DFT results

compound; space group; case; method; remark; surface energy σ [J/m^2]
La1 Ni3 Si2(10-10); P6₃/mmc, no. 194; film thickness 10.2 Å; DFT-r2SCAN; -; 2.0
Cs1 Ge1 S5 Ta1(010); P-1, no. 2; film thickness 13.2 Å; DFT-HSE06; -; 0.2
Cd6 S1 Se5(10-10); P31m, no. 157; film thickness 12.8 Å; DFT-HSE06; -; 0.3
Au1 P1 Sr1(001); P2₁3, no. 198; film thickness 6.5 Å; SevenNet-0 (machine-learned potential); -; 0.6
Ag3 Al5(110); P4/mmm, no. 123; film thickness 4.0 Å; PET-OMat-S (machine-learned potential); -; 0.9
Cu1 In1 Mg1 Te3(010); Cm, no. 8; film thickness 8.9 Å; DFT (LDA); doubtful: it includes the strain energy of another functional's geometry; 0.4
GaB2As2Sb; Imm2; (100) surface, 7.1 Å film; DFT-PBEsol; -; 0.8
Ca1 Ge1 Rh1 Si2(100); I4mm, no. 107; film thickness 6.2 Å; PET-OMAD-S (machine-learned potential); -; 1.0
Mg3SSe2; Immm; (100) surface, 5.7 Å film; DFT (LDA); doubtful: it includes the strain energy of another functional's geometry; 1.1
Ti2AgCu3; P3m1; (11-20) surface, 5.4 Å film; DFT-r2SCAN; -; 1.5
Co3 Ni1(111); Pm-3m, no. 221; film thickness 10.0 Å; DFT-HSE06; doubtful: it includes the strain energy of another functional's geometry; 1.5
ε1-Cu₃Ge(100); -; film thickness 6.2 Å; PET-OMat-S (machine-learned potential); -; 1.0
CsC2N5; C2/c; (001) surface, 15.0 Å film; DFT-r2SCAN; -; 0.1
Ge1 Ir1 Y2(010); P2₁/m, no. 11; film thickness 8.2 Å; DFT-HSE06; doubtful: it includes the strain energy of another functional's geometry; 1.3
CoPd5; Cmmm; (100) surface, 7.6 Å film; DFT-PBEsol; -; 2.0
Mo1 Ti2(001); I4/mmm, no. 139; film thickness 14.1 Å; DFT-r2SCAN; -; 1.5
C1 O5 Sc5(100); C2/m, no. 12; film thickness 9.4 Å; AM05; doubtful: it includes the strain energy of another functional's geometry; 2.5
Fe5Pt5Pd2; C2/m; (100) surface, 12.1 Å film; DFT-PBEsol; -; 2.4
Fe2 Ge1(10-10); P-62m, no. 189; film thickness 11.4 Å; PET-OMat-S (machine-learned potential); -; 1.6
Mn1 Se1(10-10); P6₃mc, no. 186; film thickness 10.8 Å; SCAN+rVV10; "not the ground state; doubtful: it includes the strain energy of another functional's geometry"; 0.5
Pt1 Te1 Y2(11-20); R3m, no. 160; film thickness 10.3 Å; PET-OMAD-S (machine-learned potential); -; 1.0
Mg4Rh2Ag3; P-3m1; (0001) surface, 8.4 Å film; PET-OMAD-S (machine-learned potential); -; 1.2
Mo3 N2(10-11); R-3c, no. 167; film thickness 4.2 Å; PET-OMAD-S (machine-learned potential); -; 2.1
Au1 Ba1 O2(110); C2/m, no. 12; film thickness 14.7 Å; DFT-PBEsol; -; 1.0
AgBiSF2; Cmcm; (100) surface, 7.6 Å film; r2SCAN+SOC; doubtful: it includes the strain energy of another functional's geometry; 0.2
C3 Hf4(11-20); R-3m, no. 166; film thickness 4.9 Å; DFT-PBEsol; -; 3.3
In5 Pd6 Zn1(010); C2/m, no. 12; film thickness 20.5 Å; DFT-HSE06; doubtful: it includes the strain energy of another functional's geometry; 0.9
Al1 Mo2 N4 W1(11-20); P3m1, no. 156; film thickness 5.9 Å; DFT-PBEsol; -; 1.5
K2 Sn3 Te5(100); C2/m, no. 12; film thickness 20.4 Å; DFT-HSE06; -; 0.1
Ta2Pd; P4/nmm; (100) surface, 8.2 Å film; r2SCAN+D3(BJ)-ATM; -; 3.0
Sc6 Se5 Zn1(010); C2/m, no. 12; film thickness 17.2 Å; DFT-PBEsol; -; 1.0
LuIrSn; P-62m; (10-10) surface, 6.4 Å film; PET-OMAD-S (machine-learned potential); -; 1.6